Calculated properties

* CsAu2As (Cmcm): GGA-PBEsol volume 32 Å³/atom
* monoclinic VMo₂S₄ (C2/m), [001] axis strained uniaxially by +2.4%: GGA-PBEsol longest distance from S to its first shell of neighbours 2.578 Å, mean transverse strain -0.656 %
* SnGeTe3 (P-31m), -2% biaxial strain in the (0001) plane: optB88-vdW density of states within about 0.2 eV of the Fermi level 0.402 states/eV per atom, energy relative to the unstrained cell 4.978 meV/atom, mean in-plane stress, positive in tension -1.265 GPa
* Fe5BGe2 (I4/mcm), on the lattice of Fe5BSi2: r2SCAN meta-GGA magnetic moment 1.3 μB/atom
* Zn6S3Se2Te (R3m): MACE-MPA-0 (machine-learned potential) formation energy -0.7 eV/atom
* hexagonal PdCo₃ (P6₃/mmc), parallel spins: GGA-PBEsol calculated band gap 0.0 eV
* InSiTe₃, 2D sheet, both in-plane lattice constants changed by +3%: DFT-LDA calculated smallest direct gap 0.882 eV
* YFeGa (P4/nmm): MACE-MPA-0 (machine-learned potential) (remark: without LO-TO splitting) highest zone-center phonon 220 cm-1
* orthorhombic FeNi₅ (Cmmm): PBEsol+DMFT largest lasting moment of a d shell in the paramagnet 2.486 μB, largest instantaneous moment of a d shell 2.724 μB
* monoclinic Ni₂AgAuSe₈ (C2/m): PET-OMat-S (machine-learned potential) bulk modulus 30 GPa
* rhombohedral TiSn₂S₆ (R-3): r²SCAN+D3(BJ) formation energy -0.9 eV/atom
* rhombohedral ScLuO₃ (R-3c): SCAN formation energy -3.6 eV/atom
* Ni2CuSn (Fm-3m), -3% biaxial strain in the (111) plane, other dimensions held: CHGNet 0.3.0 (machine-learned potential) energy relative to the unstrained cell 28.61 meV/atom, mean in-plane stress, positive in tension -12.99 GPa
* PbSbSe2I (C2/m), at 6 GPa: WC calculated smallest direct gap 0.799 eV
* orthorhombic Ca₂LaPt₂PdGa₃ (Amm2): optPBE-vdW (remark: doubtful: it relaxed to a cell whose proportions differ from the given one's by over 8%) density of states within about 0.2 eV of the Fermi level 0.526 states/eV per atom
* monoclinic Pb₄BiSbBr₂ (P2/m): SCAN volume 34 Å³/atom